DFT results

1. reaction RhCl(PF3)2* + Al* → Rh(PF3)2* + AlCl* on the Rh(111) surface: rev-vdW-DF2 transition-state Rh–Cl bond length for the bond being broken 2.63 angstrom, Cl–Al distance in the transition state, forming bond 2.77 angstrom, ν‡ (magnitude of the imaginary frequency, fixed slab) 87 cm-1, total net Bader charge of the adsorbed species in the TS geometry 0.80 e, ZPE correction to E_a,fwd -0.01 eV